Relaxed structures from a DFT study of interstitial Ag in MgZn3Se4 (P-43m)

They can include metastable forms and reference structures, such as a clean host or a free molecule. Learned potentials proposed many of the starting structures, and made any amorphous part.

A periodic cell (AgMg6Se24Zn18, charge +1), relaxed in DD-RSH-CAM:
49
Lattice="-5.7376 -5.7376 5.7376 -5.7376 5.7376 5.7376 -5.7376 0 -11.4751" pbc="T T T"
Se -7.2 1.44 -7.206
Zn -8.607 -2.791 -5.742
Mg -5.734 0.001 -5.737
Zn -8.602 2.798 -5.741
Se -7.177 -1.458 -4.275
Se -10.008 1.44 -4.278
Se -10.089 -4.218 -4.223
Zn -11.387 2.959 -2.963
Zn -8.58 -0.005 -2.875
Zn -2.867 -0.016 -2.873
Zn -11.562 -2.772 -2.779
Zn -5.625 2.763 -2.773
Se -7.172 -4.256 -1.458
Se -9.983 -1.46 -1.462
Se -4.272 -1.456 -1.464
Se -7.195 1.444 -1.45
Se -12.864 1.515 -1.521
Se -10.006 4.285 -1.455
Zn -8.589 -2.873 0.007
Ag -14.343 -0.007 0.006
Mg -11.372 0.014 0.009
Mg -5.737 -0.023 -0.002
Mg -0.103 0.015 -0.014
Zn -8.595 2.868 -0.009
Se -9.995 -4.297 1.443
Se -4.276 1.445 1.444
Se -7.203 4.285 1.44
Se -12.85 -1.522 1.516
Se -7.203 -1.456 1.457
Se -1.488 -1.465 1.456
Se -9.985 1.482 1.474
Zn -5.843 2.764 2.77
Zn -5.757 -2.86 2.862
Zn -14.321 0.014 2.942
Zn -8.606 -0.015 2.865
Zn -2.889 -0.007 2.865
Zn -11.454 2.877 2.869
Se -4.356 4.22 4.217
Se -7.226 -4.256 4.256
Se -10.007 -1.45 4.293
Se -4.296 -1.456 4.267
Se -7.215 1.442 4.287
Zn -8.614 -2.869 5.74
Mg -11.476 0.003 5.735
Mg -5.739 0.002 5.73
Zn -8.622 2.864 5.722
Se -7.205 -1.451 7.186
Se -10.04 1.483 7.187
Zn -8.631 0.014 8.526

A periodic cell (AgMg6Se24Zn18, net moment 1 μB), relaxed in DD-RSH-CAM:
49
Lattice="-5.7376 -5.7376 5.7376 -5.7376 5.7376 5.7376 -5.7376 0 -11.4751" pbc="T T T"
Se -7.152 -1.385 -9.964
Zn -8.621 0.026 -8.583
Se -7.182 1.47 -7.214
Zn -8.615 -2.874 -5.782
Mg -5.719 0.009 -5.776
Zn -8.601 2.852 -5.757
Se -10.017 -4.277 -4.328
Se -7.263 -1.386 -4.347
Se -10.027 1.463 -4.301
Zn -5.851 -2.783 -2.962
Zn -11.46 -2.881 -2.896
Zn -14.269 -0.036 -2.858
Zn -8.643 0.022 -2.874
Zn -2.841 0.037 -2.919
Zn -5.732 2.849 -2.875
Zn -11.464 2.858 -2.874
Se -10.024 -1.462 -1.478
Se -4.225 -1.456 -1.532
Se -15.72 -1.449 -1.468
Se -12.904 1.454 -1.456
Se -7.212 1.451 -1.478
Se -10.011 4.293 -1.504
Zn -8.618 -2.946 -0.105
Mg -5.682 0.02 -0.075
Zn -8.583 2.912 -0.053
Mg -11.458 -0.009 0.006
Se -6.912 -1.755 1.149
Se -10.015 -4.275 1.423
Se -12.914 -1.494 1.424
Se -10.033 1.544 1.387
Se -7.194 4.285 1.443
Se -4.284 1.45 1.463
Ag -8.284 -0.28 2.598
Zn -14.36 -0.039 2.772
Zn -5.702 2.913 2.839
Zn -5.666 -2.944 2.861
Zn -9.721 1.331 3.972
Se -12.955 1.401 4.163
Se -7.191 -4.271 4.258
Se -10.033 -1.498 4.279
Se -4.292 -1.454 4.262
Se -7.128 1.553 4.31
Zn -8.625 -2.887 5.723
Mg -11.492 0.002 5.736
Mg -5.748 -0.007 5.73
Zn -8.553 2.959 5.846
Se -7.184 -1.492 7.168
Se -9.931 1.397 7.211
Mg -11.469 0.007 11.432

A periodic cell (AgMg6Se24Zn18, charge -1), relaxed in DD-RSH-CAM with forces of up to 0.11 eV/Å left:
49
Lattice="-5.7376 -5.7376 5.7376 -5.7376 5.7376 5.7376 -5.7376 0 -11.4751" pbc="T T T"
Se -7.423 1.261 -6.95
Mg -11.348 -0.086 -5.739
Mg -5.691 -0.038 -5.689
Zn -8.636 2.983 -5.676
Zn -9.121 -2.206 -5.237
Se -9.622 -4.623 -4.567
Se -12.866 4.27 -4.284
Se -9.985 1.517 -4.24
Se -7.026 -1.436 -4.14
Zn -10.752 -1.716 -3.557
Ag -11.387 -4.235 -2.886
Zn -8.507 0.05 -2.831
Zn -2.797 -0.025 -2.848
Zn -14.299 0.15 -2.782
Zn -11.483 2.819 -2.803
Se -4.19 -1.473 -1.425
Se -7.105 1.517 -1.421
Se -13 1.619 -1.367
Se -9.967 4.266 -1.432
Se -9.928 -1.321 -1.277
Zn -8.546 -2.895 -0.014
Mg -5.692 -0.018 -0.02
Mg -11.529 0.139 -0.014
Zn -8.563 2.874 0.032
Se -12.753 -1.531 1.439
Se -7.174 -1.453 1.425
Se -4.232 1.459 1.39
Se -9.914 -4.321 1.451
Se -9.954 1.456 1.485
Se -7.13 4.265 1.475
Zn -5.76 -2.913 2.797
Zn -2.863 -0.022 2.791
Zn -5.68 2.809 2.844
Zn -11.347 -2.923 2.86
Zn -14.186 -0.161 2.879
Zn -8.526 0.015 2.873
Zn -11.377 2.826 2.935
Se -4.303 -1.469 4.06
Se -9.958 -1.45 4.246
Se -7.149 -4.288 4.295
Se -12.884 1.413 4.284
Se -7.108 1.435 4.296
Zn -8.564 -2.846 5.714
Mg -11.416 -0.035 5.736
Mg -5.679 5.651 5.667
Zn -8.521 2.837 5.752
Se -7.348 -1.334 7.183
Se -10.002 1.465 7.164
Se -9.972 -1.49 9.925

A periodic cell (AgMg6Se24Zn18, charge -3), relaxed in DD-RSH-CAM:
49
Lattice="-5.7376 -5.7376 5.7376 -5.7376 5.7376 5.7376 -5.7376 0 -11.4751" pbc="T T T"
Se -7.448 1.268 -7.205
Mg -5.64 0.126 -5.847
Zn -8.547 2.945 -5.839
Mg -11.381 -0.122 -5.595
Zn -9.276 -2.382 -4.904
Se -7.016 -1.367 -4.282
Se -9.917 1.552 -4.341
Se -12.929 4.258 -4.258
Se -13.042 -1.38 -4.147
Zn -10.705 -1.788 -3.04
Zn -8.362 0.209 -2.942
Zn -11.401 2.817 -2.875
Ag -10.883 -4.387 -2.771
Zn -5.683 -2.781 -2.81
Zn -2.831 -0.012 -2.826
Zn -14.354 0.148 -2.783
Se -12.943 1.637 -1.488
Se -6.965 1.623 -1.46
Se -9.911 4.239 -1.476
Se -4.22 -1.431 -1.366
Se -9.605 -0.768 -1.071
Zn -9.442 -3.307 -0.967
Mg -5.83 -0.069 0.041
Mg -11.551 0.276 0.049
Zn -8.558 2.824 0.008
Se -15.129 0.879 0.838
Se -9.834 -4.302 1.428
Se -12.681 -1.584 1.37
Se -7.282 -1.522 1.437
Se -4.303 1.38 1.418
Se -7.159 4.26 1.489
Se -9.944 1.549 1.59
Zn -11.18 -2.863 2.822
Zn -14.111 -0.125 2.829
Zn -5.722 2.769 2.848
Zn -5.859 -2.822 2.86
Zn -3.028 -0.151 2.88
Zn -8.47 0.001 2.881
Se -12.835 1.45 4.241
Se -4.312 4.233 4.168
Se -4.353 -1.584 4.291
Se -9.905 -1.411 4.342
Se -7.197 -4.29 4.359
Se -7.108 1.421 4.377
Mg -5.736 5.639 5.709
Zn -8.571 -2.861 5.846
Mg -11.457 0.006 5.752
Zn -8.575 2.824 5.779
Se -10.075 1.504 7.222

A periodic cell (AgMg6Se24Zn18, net moment 1 μB), relaxed in DD-RSH-CAM:
49
Lattice="-5.7376 -5.7376 5.7376 -5.7376 5.7376 5.7376 -5.7376 0 -11.4751" pbc="T T T"
Se -7.226 1.456 -7.178
Mg -5.733 0.003 -5.753
Zn -8.611 -2.849 -5.738
Mg -11.475 0.006 -5.732
Zn -8.602 2.889 -5.739
Se -7.184 -1.457 -4.29
Se -9.985 1.456 -4.302
Se -10.14 -4.132 -4.174
Zn -11.37 2.988 -2.99
Zn -8.592 -0.007 -2.884
Zn -2.829 -0.035 -2.871
Zn -11.59 -2.729 -2.746
Zn -5.59 2.716 -2.747
Se -12.827 1.585 -1.562
Se -7.172 -4.255 -1.47
Se -4.263 -1.469 -1.475
Se -9.981 4.33 -1.491
Se -9.994 -1.42 -1.424
Se -7.196 1.407 -1.432
Zn -8.624 2.864 -0.051
Zn -8.599 -2.876 -0.004
Mg -5.735 -0.056 -0.001
Ag -14.347 -0.026 0.017
Mg -11.46 0.021 0.022
Se -9.959 -4.335 1.443
Se -1.479 -1.43 1.422
Se -4.271 1.411 1.426
Se -7.219 4.262 1.398
Se -7.21 -1.471 1.468
Se -10.001 1.476 1.458
Se -12.768 -1.594 1.584
Zn -5.867 2.729 2.741
Zn -14.296 0.032 2.84
Zn -5.752 -2.858 2.877
Zn -8.638 -0.031 2.862
Zn -2.876 -0.008 2.875
Zn -11.459 2.878 2.853
Se -4.429 4.164 4.153
Se -7.208 -4.264 4.273
Se -9.986 -1.473 4.33
Se -4.289 -1.456 4.28
Se -7.241 1.41 4.283
Mg -5.755 -5.709 5.724
Mg -11.476 0.003 5.73
Zn -8.61 2.861 5.729
Zn -8.583 -2.872 5.778
Se -7.235 -1.398 7.217
Se -10.044 1.487 7.192
Zn -8.659 0.037 8.614

A periodic cell (AgMg6Se24Zn18, charge -2, net moment 1 μB), relaxed in DD-RSH-CAM:
49
Lattice="-5.7376 -5.7376 5.7376 -5.7376 5.7376 5.7376 -5.7376 0 -11.4751" pbc="T T T"
Zn -8.611 -0.086 -8.599
Se -7.264 1.372 -7.212
Mg -5.719 -0.014 -5.763
Zn -8.542 2.916 -5.804
Mg -11.413 -0.062 -5.734
Zn -9.347 -2.391 -4.944
Se -4.178 1.357 -4.276
Se -9.917 1.483 -4.334
Se -12.874 4.266 -4.29
Se -7.114 -1.433 -4.215
Zn -10.929 -1.648 -3.264
Zn -8.411 0.146 -2.85
Zn -11.398 2.8 -2.897
Zn -5.666 -2.794 -2.8
Zn -2.772 -0.011 -2.814
Zn -14.382 0.21 -2.758
Ag -10.725 -4.26 -2.683
Se -12.945 1.662 -1.474
Se -9.936 4.23 -1.457
Se -4.205 -1.419 -1.385
Se -7.026 1.561 -1.401
Se -9.85 -0.953 -1.165
Zn -9.184 -3.28 -0.663
Zn -8.572 2.84 0.038
Mg -5.783 -0.078 0.076
Mg -11.631 0.263 0.093
Se -15.108 0.882 0.922
Se -12.706 -1.624 1.417
Se -7.321 -1.545 1.374
Se -4.246 1.387 1.432
Se -7.141 4.266 1.479
Se -9.975 1.526 1.562
Zn -5.832 -2.76 2.822
Zn -8.501 -0.021 2.837
Zn -5.687 2.792 2.826
Zn -11.248 -2.917 2.871
Zn -14.09 -0.197 2.88
Se -4.289 -1.512 4.233
Se -4.261 4.223 4.177
Se -7.139 -4.257 4.331
Se -9.927 -1.438 4.303
Se -12.812 1.41 4.253
Se -7.139 1.453 4.287
Mg -5.686 5.654 5.687
Zn -8.577 -2.877 5.786
Mg -11.405 -0.011 5.775
Zn -8.554 2.843 5.761
Se -7.417 -1.238 7.193
Se -10.068 1.548 7.209
